Simulation summary

formula; space group; functional; result
Ag2CuSn; P4/mmm, #123; DFT-r2SCAN; DOS(E_F) (with SOC) 0.30 per eV per atom
Pt3AgZn4; Pmmm, #47; DFT-r2SCAN; DOS(E_F) (with SOC) 0.27 per eV per atom
Sc12In3Sn; P4/mmm, #123; DFT-r2SCAN; DOS(E_F) (with SOC) 0.69 per eV per atom
V3PtC; Pm-3m; DFT-r2SCAN; "DOS(E_F) (with SOC) 0.60 per eV per atom; cohesive energy including spin-orbit coupling 5.88 eV/atom"
CrPd6Sb; P4/mmm, #123; DFT-r2SCAN; DOS(E_F) (with SOC) 0.68 per eV per atom
Sr2Pt3Ge; R-3m, #166; DFT-r2SCAN; DOS(E_F) (with SOC) 0.56 per eV per atom
BaPtIn; P213, #198; DFT-r2SCAN; DOS(E_F) (with SOC) 0.55 per eV per atom
Th5Pa3N8; R-3m, #166; DFT-r2SCAN; DOS(E_F) (with SOC) 0.48 per eV per atom
HfV2Fe9; R-3m; DFT-r2SCAN; "DOS(E_F) (with SOC) 0.49 per eV per atom; cohesive energy including spin-orbit coupling 4.75 eV/atom"
LaPtSnH2; P63/mmc, #194; DFT-r2SCAN; DOS(E_F) (with SOC) 0.23 per eV per atom
VCu3Au4; Pmma; DFT-r2SCAN; DOS(E_F) (with SOC) 0.34 per eV per atom
Mg5Ir6Si; Immm, #71; DFT-r2SCAN; "DOS(E_F) (with SOC) 0.51 per eV per atom; cohesive energy including spin-orbit coupling 4.74 eV/atom"